Simulation summary

compound & space group & case & method & remark & ΔE_sub [eV] \\
\hline
Ga2In9Mg & P4/mmm & zinc on the gallium site (ZnGa), sublattice concentration 1/4 & r2SCAN+D3(BJ) & - & 0.20 \\
AlIn5PSb5 & P1 & cadmium on the indium site (CdIn) (site 2 of 5), sublattice concentration 1/20 & r2SCAN & - & 0.42 \\
Sb2Se2Te & R-3m & bromine on the tellurium site (BrTe), sublattice concentration 1/7 & HSE06+D3(BJ) & doubtful: it includes the strain energy of another functional's geometry & -0.15 \\
Ni6Ti5Mg & C2/m & niobium on the titanium site (NbTi) (site 2 of 3), sublattice concentration 1/10 & r2SCAN & - & 0.67 \\